PBE+D3(BJ) run on TaPtSe4 (space group P2/m, monoclinic) finished: volume = 21.7 Å³ per atom
DFT (PBEsol) run on CaRuO2S (space group P4/mmm, tetragonal) finished: calculated band gap = 0.00 eV
DFT (PBE) run on LaYAl2O6 (space group I-42m, tetragonal), +1.6% uniaxial strain along [100] (remark: doubtful) finished: hole mass (harmonic mean over directions) = 1.070 m_e
GW (G₀W₀@PBE) run on strontium titanate (SrTiO3) (space group R3m, rhombohedral), +1.5% biaxial strain in the (11-20) plane (remark: doubtful: the cells may differ in a second way, such as a distortion that only some of them made, so their differences needn't come from the stated change) finished: calculated band gap = 3.84 eV [experiment: unstrained SrTiO3 (cubic perovskite, Pm-3m): band gap = 3.25 eV]
DFT (PBE) run on Sn2GeSiO8 (space group C2, monoclinic) (remark: doubtful: it includes the strain energy of another functional's geometry) finished: energy of formation = -1.62 eV per atom
PET-MAD-S 1.6+D3(BJ) (machine-learned potential) run on HfTi3O8 (space group Cm, monoclinic), -1.2% biaxial strain in the (001) plane finished: volume = 12.3 Å³ per atom
DFT (LDA) run on ZrSn3S8, sheet, -1.5% uniaxial strain in its plane, at right angles to a shortest lattice vector finished: calculated band gap = 0.68 eV
DFT (PBE) run on TiTaC2 (space group R-3m, rhombohedral), on the lattice of VTaC2 finished: density of states within about 0.2 eV of the Fermi level = 0.282 states/eV per atom, mean Fermi velocity = 6.872 10⁵ m/s
DFT (PBEsol) run on Y3GaO6 (space group Cmc2_1, orthorhombic), -0.5% uniaxial strain along [001] finished: longest distance from Ga to its first shell of neighbours = 1.878 Å, mean transverse strain = 0.135 %
MACE-MPA-0 (machine-learned potential) run on IrPt (space group R-3m, rhombohedral), -1.5% biaxial strain in the (10-10) plane finished: energy relative to the unstrained cell = 11.01 meV/atom, mean in-plane stress, positive in tension = -8.045 GPa
DFT (PBEsol) run on perovskite calcium ruthenium trioxide, +1.6% uniaxial strain along [100], other dimensions held finished: mean distance to the nearest neighbour = 2.047 Å, shortest distance from Ca to its first shell of neighbours = 2.289 Å, longest distance from Ca to its first shell of neighbours = 2.649 Å
PET-OMat-S (machine-learned potential) run on Ga2AlAs3 (space group Imm2, orthorhombic), +0.8% uniaxial strain along [010] finished: energy relative to the unstrained cell = 0.465 meV/atom, uniaxial stress, positive in tension = 0.792 GPa